Computed values

crystal & system & method & smallest intermolecular Ga–C separation [Å] \\
\hline
solid Ga2(C6H14NO)2(Me)4 (C6H14NO has SMILES CNCC(C)(C)C[O-]) & hypothetical molecular crystal, P21/c, primitive cell containing 2 f.u., structure prototype: the Al analog & rev-vdW-DF2 & 4.35 \\
solid Ga2(NEt2)2(tBu)Cl3 & molecular crystal, space group P21/c, 4 formula units per primitive cell & rev-vdW-DF2 & 4.30 \\
solid Ga2(C11H19N2)(OMe)(Me)4 (C11H19N2 has SMILES CC(C)(C)c1cc(C(C)(C)C)[n-]n1) & molecular crystal, space group P21/c, Z = 4 in the primitive cell & rev-vdW-DF2 & 4.35 \\